When the (110) surface of TiVCoAl [F-43m] (8.4 Å film) is calculated with r2SCAN (remark: doubtful), the magnetic moment per atom is 0.8 μ_B/atom.
When Rb₂LiCrI₆ (101̄0) [P3̄m1] (13.6 Å thick layer) is calculated with r2SCAN, the magnetic moment per atom is 0.3 μ_B/atom.
When CsVSSe₂ (100) [P1̄] (10.9 Å thick layer) is calculated with r2SCAN, the magnetic moment per atom is 0.2 μ_B/atom.
We ran r2SCAN+rVV10 on IrCo (112̄0) [P6̄m2] (4.0 Å thick layer) (remark: doubtful: the cell isn't fully relaxed) and found that its magnetic moment per atom is 1.5 μ_B/atom.
When the (010) surface of TlNi3O6 [C2/m] (8.4 Å film) is calculated with HSE06, the magnetic moment per atom is 0.1 μ_B/atom.
We ran r2SCAN+rVV10 on Ca₂CoCuO₄ [Cmmm] (remark: doubtful) and found that its magnetic moment per atom is 0.3 μ_B/atom.
We ran PBEsol+SOC on PuSb (001) [Fm3̄m] (15.3 Å thick layer) and found that its magnetic moment per atom is 2.3 μ_B/atom.
When the (10-10) surface of Fe3As [P63/mmc] (13.0 Å film) is calculated with HSE03, the magnetic moment per atom is 2.1 μ_B/atom.